Simulation summary

Q: What does PBEsol give for Cr2FePtNi2 (space group P4mm)?
A: The reflectivity at 589 nm is 70.55 %, the real part of the complex refractive index at 589 nm is 3.274, the extinction coefficient at 589 nm is 5.119, the real part of the complex refractive index at 193 nm is 1.099 and the extinction coefficient at 193 nm is 2.023.

Task: estimate the optPBE-vdW result for Cu2InBSe4 (space group Aem2).
Answer: reflectivity at 589 nm 29.10 %, real part of the complex refractive index at 589 nm 2.930, extinction coefficient at 589 nm 1.043, real part of the complex refractive index at 193 nm 1.901 and extinction coefficient at 193 nm 1.923